First-principles data

compound  system  method  remark  Ta 4f core-level shift with respect to Ta_Hf in the +1 charge state [eV]
m-hafnium(IV) oxide  tantalum atom occupying a hafnium lattice site adjacent to a sulfur atom occupying an oxygen lattice site, charge +1, on the O site with 3 Hf at 2.04 to 2.14 Å, atom: Ta with 6 O at 1.95 to 2.25 Å and 1 S at 2.32 Å, part of the defect  HSE06 ΔSCF on r2SCAN geometries  such values missed their lab check, which had only other elements; the frozen core may make Ta's shifts 10 to 20% too large  -0.45